W₃Fe₅ (P4/mmm, #123), external pressure of 3 GPa by MACE-MPA-0 (machine-learned potential) => average volume per atom 12.8 Å3/atom